formula, symmetry, functional, result
NiTlK₂F₆, "R3̄, #148", r²SCAN+U, number of electrons in occupied 3d states per Ni atom 8.1; band center ε_3d − E_VBM of occupied Ni states -2.72 eV; number of electrons in occupied 2p states per F atom 5.7; band center ε_2p − E_VBM of occupied F states -3.75 eV
Ta₄ZnTe₄Se₄, "F4̄3m, #216", DFT-HSE06, computed energy band gap 0.79 eV